HSE06 hybrid DFT gives ZrBi₆O₁₂ [P1] a V/N of 15.0 Å³ per atom.
r2SCAN meta-GGA predicts that the (111̄) facet of ScYSiO₅ [C2/c] has a γ_surf of 1.22 J/m2.
r2SCAN meta-GGA predicts that YO [R3̄m] has a formation enthalpy of -3.14 eV/atom.
r²SCAN+rVV10 with the gap of HSE06, with independent particles gives TaCu₂RbTe₄ [Ama2] a k_film(193 nm) of 1.30 and a refractive index n of the film at 193 nm of 2.05.
r2SCAN meta-GGA gives WNa₄O₅ [P1̄] a theoretical energy gap of 3.93 eV.
r²SCAN+rVV10, with independent particles gives Re₃N [P6̄m2] a k_film(365 nm) of 2.67 and a refractive index n of the film at 365 nm of 4.40.
r²SCAN, from the Fermi surface predicts that PtPd₈Nb₂ [C2/m] has a ⟨ω_p⟩ of 2.65 eV.
DFT (PBEsol) gives Sn₅Co₆Sm₃ [Immm] (remark: 4f levels left out) a theoretical energy gap of 0.00 eV.